Q: What does PBE give for Pb7S4Se3 in R3m, #160?
A: The configurational energy relative to the ordered R-3m structure containing 29% unlike pairs is 0.002 meV per atom.